Formula  Space group  Method  Formation energy [eV/atom]
Na2MgSnTe4 (sodium magnesium tin telluride)  #7  r2SCAN+rVV10  -0.7
La2GaSiH3  #38  r2SCAN meta-GGA  -0.7